Simulation summary

With r2SCAN ΔSCF, we obtain for a hydroxyl's O at interstitial H (charge +1) in amorphous In-Ga-Zn-O (In:Ga:Zn = 2:1:1) (remark: a learned potential made the glass; some sites aren't minima in HSE06; some sites include a lasting rearrangement of the glass) a site-to-site variation (1σ) in the O 1s core-level shift across 33 sites of 0.37 eV.

Calculations on an O atom (bonded to 1 In and 2 Ga; 3.30 Å from the defect) at an O vacancy holding one H (charge +1; as H on metal; the missing O was bonded to 3 Ga; nearest metals Ga at 1.9 Å, Ga at 1.9 Å, Ga at 2.6 Å, In at 3.2 Å and Ga at 3.3 Å) in amorphous In-Ga oxide (In:Ga = 1:2) with LAK on r2SCAN geometries (remark: such values missed their lab check; a learned potential made the glass) yield a C_Q (e²qQ/h) of ¹⁷O of 4.88 MHz.